Simulation summary

* KNaAgSeCl (Cmc2_1): a fit to the RPA's screening (on r2SCAN's bands) inverse screening length 1.14 Å⁻¹
* W3TeS5 (C2/m): a fit to the RPA's screening (on r2SCAN's bands) inverse screening length 1.36 Å⁻¹
* K6Li4Ba5Mg5H30 (P1): a fit to the RPA's screening (on r2SCAN's bands) inverse screening length 1.20 Å⁻¹
* YSc2Ge6SbTe12 (C2/m): a fit to the RPA's screening (on r2SCAN's bands) inverse screening length 1.18 Å⁻¹
* RbHgBr3 (P4/mmm): a fit to the RPA's screening (on r2SCAN's bands) inverse screening length 1.18 Å⁻¹